DFT results

Crystal	Symmetry	Case	Theory	γ$_{surf}$ [J/m2]
Bi4SeS2	R-3m	(0001) surface	r2SCAN+D4	0.17